EuAg₄Sb₂ [R3̄m] by DFT (r2SCAN) => ΔHf -0.37 eV/atom